Computed values

the gas-phase reaction In(NEt2)3 → In(NHEt)(NEt2)2 + C2H4; transition-state theory on PBE0-D3(BJ) (remark: not checked against measurements); log10(k∞/s⁻¹) at 200 °C: -13.7; log10(k∞/s⁻¹) at 300 °C: -8.9; log10(k∞/s⁻¹) at 400 °C: -5.6
gas-phase reaction BCl2(O2CH) → BHCl2 + CO2; transition-state theory on ωB97M(2)//PBE0-D3(BJ) (remark: not checked against measurements); log10(k∞/s⁻¹) at 200 °C: -6.2; log10(k∞/s⁻¹) at 300 °C: -3.0; log10(k∞/s⁻¹) at 400 °C: -0.6
gas-phase reaction Lu(OtBu)3 → Lu(OH)(OtBu)2 + Me2C=CH2; transition-state theory on ωB97M-V//PBE0-D3(BJ) (remark: not checked against measurements); log10(k∞/s⁻¹) at 200 °C: -17.5; log10(k∞/s⁻¹) at 300 °C: -12.1; log10(k∞/s⁻¹) at 400 °C: -8.4
gas-phase reaction GeEtCl3 → GeHCl3 + C2H4; transition-state theory on PBE0-D3(BJ) (remark: not checked against measurements); log10(k∞/s⁻¹) at 200 °C: -27.0; log10(k∞/s⁻¹) at 300 °C: -20.0; log10(k∞/s⁻¹) at 400 °C: -15.1
gas-phase reaction Hf(NEt2)4 → Hf(NHEt)(NEt2)3 + C2H4; transition-state theory on ωB97M(2)//PBE0-D3(BJ) (remark: not checked against measurements); log10(k∞/s⁻¹) at 200 °C: -17.0; log10(k∞/s⁻¹) at 300 °C: -11.7; log10(k∞/s⁻¹) at 400 °C: -8.0
gas-phase reaction TeHEt → TeH2 + C2H4; transition-state theory on ωB97M(2)//PBE0-D3(BJ) (remark: not checked against measurements); log10(k∞/s⁻¹) at 200 °C: -10.8; log10(k∞/s⁻¹) at 300 °C: -6.4; log10(k∞/s⁻¹) at 400 °C: -3.3
gas-phase reaction ZnMe(NEtMe) → ZnMe(NHMe) + C2H4; transition-state theory on ωB97M(2)//PBE0-D3(BJ) (remark: not checked against measurements); log10(k∞/s⁻¹) at 200 °C: -16.5; log10(k∞/s⁻¹) at 300 °C: -11.2; log10(k∞/s⁻¹) at 400 °C: -7.6
gas-phase reaction ZnH(NEt2) → ZnH(NHEt) + C2H4; transition-state theory on PBE0-D3(BJ) (remark: not checked against measurements); log10(k∞/s⁻¹) at 200 °C: -15.6; log10(k∞/s⁻¹) at 300 °C: -10.4; log10(k∞/s⁻¹) at 400 °C: -6.8
gas-phase reaction AlH2(vinyl) → AlH3 + C2H2; transition-state theory on CCSD(T)//PBE0-D3(BJ) (remark: not checked against measurements); log10(k∞/s⁻¹) at 200 °C: -7.9; log10(k∞/s⁻¹) at 300 °C: -4.2; log10(k∞/s⁻¹) at 400 °C: -1.6
gas-phase reaction SiH3(NHEt) → SiH3(NH2) + C2H4; transition-state theory on PBE0-D3(BJ) (remark: not checked against measurements); log10(k∞/s⁻¹) at 200 °C: -19.0; log10(k∞/s⁻¹) at 300 °C: -13.4; log10(k∞/s⁻¹) at 400 °C: -9.4
gas-phase reaction AlMe2(StBu) → AlMe2(SH) + Me2C=CH2; transition-state theory on r²SCAN-D4//PBE0-D3(BJ) (remark: not checked against measurements); log10(k∞/s⁻¹) at 200 °C: -7.6; log10(k∞/s⁻¹) at 300 °C: -3.8; log10(k∞/s⁻¹) at 400 °C: -1.1
gas-phase reaction Ca(OiPr)2 → Ca(OH)(OiPr) + propene; transition-state theory on PBE0-D3(BJ) (remark: not checked against measurements); log10(k∞/s⁻¹) at 200 °C: -15.8; log10(k∞/s⁻¹) at 300 °C: -10.7; log10(k∞/s⁻¹) at 400 °C: -7.1
gas-phase reaction InMe2(OiPr) → InMe2(OH) + propene; transition-state theory on ωB97M(2)//PBE0-D3(BJ) (remark: not checked against measurements); log10(k∞/s⁻¹) at 200 °C: -14.6; log10(k∞/s⁻¹) at 300 °C: -9.6; log10(k∞/s⁻¹) at 400 °C: -6.1
gas-phase reaction Hf(vinyl)(NMe2)3 → HfH(NMe2)3 + C2H2; transition-state theory on r²SCAN-D4//PBE0-D3(BJ) (remark: not checked against measurements; the saddle lies below the separated products); log10(k∞/s⁻¹) at 200 °C: -8.5; log10(k∞/s⁻¹) at 300 °C: -4.7; log10(k∞/s⁻¹) at 400 °C: -2.0
the gas-phase reaction Hf(OMe)3(OEt) → Hf(OH)(OMe)3 + C2H4; transition-state theory on r²SCAN-D4//PBE0-D3(BJ) (remark: not checked against measurements); log10(k∞/s⁻¹) at 200 °C: -14.9; log10(k∞/s⁻¹) at 300 °C: -9.8; log10(k∞/s⁻¹) at 400 °C: -6.3
gas-phase reaction SeH(iBu) → SeH2 + Me2C=CH2; transition-state theory on ωB97M-V//PBE0-D3(BJ) (remark: not checked against measurements); log10(k∞/s⁻¹) at 200 °C: -16.3; log10(k∞/s⁻¹) at 300 °C: -11.0; log10(k∞/s⁻¹) at 400 °C: -7.2
gas-phase reaction SnCl3(OEt) → SnHCl3 + MeCHO; transition-state theory on ωB97M-V//PBE0-D3(BJ) (remark: not checked against measurements); log10(k∞/s⁻¹) at 200 °C: -9.8; log10(k∞/s⁻¹) at 300 °C: -5.7; log10(k∞/s⁻¹) at 400 °C: -2.8
gas-phase reaction Ti(NMe2)3(OiPr) → Ti(NMe2)3(OH) + propene; transition-state theory on r²SCAN-D4//PBE0-D3(BJ) (remark: not checked against measurements); log10(k∞/s⁻¹) at 200 °C: -13.6; log10(k∞/s⁻¹) at 300 °C: -8.8; log10(k∞/s⁻¹) at 400 °C: -5.5
gas-phase reaction AlH2(NHMe) → AlH + MeNH2; transition-state theory on ωB97M(2)//PBE0-D3(BJ) (remark: not checked against measurements; the program warned about an electronic state); log10(k∞/s⁻¹) at 200 °C: -18.7; log10(k∞/s⁻¹) at 300 °C: -13.1; log10(k∞/s⁻¹) at 400 °C: -9.1
gas-phase reaction GaH2F → GaH + HF; transition-state theory on ωB97M(2)//PBE0-D3(BJ) (remark: not checked against measurements); log10(k∞/s⁻¹) at 200 °C: -12.8; log10(k∞/s⁻¹) at 300 °C: -8.1; log10(k∞/s⁻¹) at 400 °C: -4.9
the gas-phase reaction Cd(NEt2)2 → Cd(NHEt)(NEt2) + C2H4; transition-state theory on PBE0-D3(BJ) (remark: not checked against measurements; a lower saddle may have been missed); log10(k∞/s⁻¹) at 200 °C: -13.6; log10(k∞/s⁻¹) at 300 °C: -8.8; log10(k∞/s⁻¹) at 400 °C: -5.5
gas-phase reaction Mo(NEt2)4 → MoH(NEt2)3 + EtN=CHMe; transition-state theory on r²SCAN-D4//PBE0-D3(BJ) (remark: not checked against measurements; the saddle lies below the separated products; a ground state's spin is unsure; the products need a change of spin); log10(k∞/s⁻¹) at 200 °C: 3.5; log10(k∞/s⁻¹) at 300 °C: 5.3; log10(k∞/s⁻¹) at 400 °C: 6.6
gas-phase reaction MoO2HCl → MoO2 + HCl; transition-state theory on PBE0-D3(BJ) (remark: not checked against measurements; the saddle lies below the separated products; the products need a change of spin); log10(k∞/s⁻¹) at 200 °C: -15.8; log10(k∞/s⁻¹) at 300 °C: -10.0; log10(k∞/s⁻¹) at 400 °C: -6.0
gas-phase reaction Sc(iPr)3 → ScH(iPr)2 + propene; transition-state theory on CCSD(T)//PBE0-D3(BJ) (remark: not checked against measurements; the saddle lies below the separated products); log10(k∞/s⁻¹) at 200 °C: 4.9; log10(k∞/s⁻¹) at 300 °C: 6.3; log10(k∞/s⁻¹) at 400 °C: 7.3